Computed values

Task: estimate the DFT-PBEsol result for Pb_Ta in orthorhombic TaPd2 (Immm) (substituted fraction x = 1/9).
Answer: density of electronic states g(E) within roughly 0.4 eV on either side of the Fermi level 0.603 states/eV per atom

Task: estimate the DFT (r2SCAN) result for monoclinic Ga8As5SeSb2 (C2) (pair in the far arrangement) (remark: doubtful).
Answer: pair interaction energy E_int (negative values indicate attraction) 0.067 eV

Q: What does hybrid DFT (HSE06) give for Ge_P (site 3 of 3) in orthorhombic In7P6As (Imm2) (substituted fraction x = 1/12)?
A: The energy of substitution is 1.84 eV.

Q: What does DFT (r2SCAN) give for rhombohedral zinc tin trioxide (R32)?
A: The formation energy is -1.72 eV per atom.

Q: What does DFT (r2SCAN) give for Va_Sb (q = 0) (next to 2 Ga and 2 In) in monoclinic In4Ga2As3Sb3 (Pm) (24-atom supercell, referenced to the pure elements) (remark: doubtful: it includes the strain energy of another functional's geometry)?
A: The defect formation enthalpy ΔHf is 2.39 eV.

Task: estimate the hybrid DFT (HSE06) result for a sheet of SrThBr6.
Answer: ionization energy 7.40 eV

Task: estimate the DFT (r2SCAN) result for the (001) surface of Ti2As (Pnma) (16.3 Å film).
Answer: work function 4.05 eV

Task: estimate the MEAM (force field) result for hexagonal cobalt metal(0001) (P6/mmm) (4.0 Å slab).
Answer: surface energy 2.09 J/m2
Experiment gives Co (Fm-3m) a mean surface energy of 2.282 J/m² (high temperature, near melting point).

Task: estimate the rev-vdW-DF2 result for Br_Se (site 6 of 8) in a sheet of HfPt4S2Se8 (substituted fraction x = 1/16).
Answer: work function 4.85 eV

Q: What does DFT-PBEsol give for Li_i (q = 0) in monoclinic Mg3VO4 (P2/c) (32-atom supercell, referenced to the pure elements)?
A: The defect formation enthalpy ΔHf is 5.25 eV.

Q: What does SG4 give for hcp Cu (P63/mmc) (under +1.5% of biaxial strain in the (0001) plane)?
A: The density of electronic states g(E) within roughly 0.4 eV on either side of the Fermi level is 0.326 states/eV per atom.

Task: estimate the DFT-PBEsol result for Zn_La (q = 0) in tetragonal ordered LaZn2Ga0.5Al1.5 (P-4m2) (30-atom supercell, referenced to the pure elements).
Answer: defect formation enthalpy ΔHf 4.07 eV

Task: estimate the DFT (r2SCAN) result for the (10-10) surface of Sc3Pd2In3 (P-62m) (12.8 Å film).
Answer: calculated E_gap 0.00 eV

Task: estimate the DFT-PBEsol result for tetragonal AgCd2AlSe4(100) (I-42m) (6.0 Å slab).
Answer: calculated E_gap 1.25 eV

Q: What does hybrid DFT (HSE06) give for triclinic Mg5Rh4Ga2(001) (P-1) (22.4 Å slab)?
A: The density of electronic states g(E) within roughly 0.2 eV on either side of the Fermi level is 0.269 states/eV per atom.

Q: What does DFT-PBEsol give for a sheet of ScSe2?
A: The conduction band minimum below the vacuum level is 4.45 eV.

Task: estimate the DFT-PBEsol result for a (11-20) film of ScCu4P2 (about 8 Å thick (on the ordered crystal's own axes), with Ag for the outermost Cu).
Answer: nearest-neighbor distance averaged over all atoms 2.374 Å, thickness excluding van der Waals radii 7.096 Å and distance from a substituent to the closest unsubstituted atom of the slab 2.375 Å

Q: What does DFT (r2SCAN) give for orthorhombic BaZnSn (Cmcm)?
A: The density of electronic states g(E) within roughly 0.4 eV on either side of the Fermi level is 0.283 states/eV per atom.

Task: estimate the DFT (r2SCAN) result for trigonal LuRhSn (P31m).
Answer: cell parameter a 7.549 Å and unit-cell parameter c 3.650 Å

Task: estimate the TPSS result for monoclinic ScInAlN3 (C2/c) (remark: doubtful: it includes the strain energy of another functional's geometry).
Answer: formation energy -0.91 eV per atom

Q: What does DFT (r2SCAN) give for monoclinic Ga2SeSTe (Cc)?
A: The formation energy is -0.66 eV per atom.

Q: What does DFT-PBEsol give for Va_In (q = 0) in orthorhombic CuInCrS4 (Imma) (28-atom supercell, referenced to the pure elements)?
A: The defect formation enthalpy ΔHf is 2.97 eV.

Q: What does DFT (LDA) give for orthorhombic Sn5Si7 (Pmm2)?
A: The calculated energy of the lowest unoccupied state relative to the highest occupied state is 0.000 eV.

Task: estimate the PBEsol0 result for UPbO4 (Pbcm).
Answer: calculated maximum bandgap in the neighbourhood of the Fermi energy 3.907 eV and calculated energy of the lowest unoccupied state relative to the highest occupied state 3.907 eV